{"formula": "gaseous LaCl3(NMe3)", "case": "name: trichloro(trimethylamine)lanthanum", "xc": "binary-encounter-Bethe (BEB) theory on Hartree-Fock orbitals with an ωB97M-V threshold", "remark": "not checked against measurements", "total electron impact ionisation cross-section at 100 eV [Å²]": 23.1, "total electron impact ionisation cross-section at 200 eV [Å²]": 18.2, "total electron impact ionisation cross-section at 500 eV [Å²]": 10.5, "total electron impact ionisation cross-section at 1000 eV [Å²]": 6.36}
{"formula": "reaction NiCp(NO)* → Ni(NO)* + (Cp)* on Ni/Si-terminated NiSi(111) precovered with 1.9 (Cp) per nm²", "case": "cell cross-section 1.54 nm^2", "xc": "harmonic transition-state theory on rev-vdW-DF2", "remark": "this method missed its lab check on clean surfaces' barriers; the surface itself rearranges; only an estimate, as no saddle converged; may be too fast, as any rise to the separated fragments isn't counted", "base-10 logarithm of the forward reaction rate constant in s⁻¹ at 200 °C": -3.5, "base-10 logarithm of the forward reaction rate constant in s⁻¹ at 300 °C": -0.7, "base-10 logarithm of the forward reaction rate constant in s⁻¹ at 400 °C": 1.3, "log10 of the probability of reaction per impinging gas molecule at 300 °C, provided the layer does not block it": 0.0}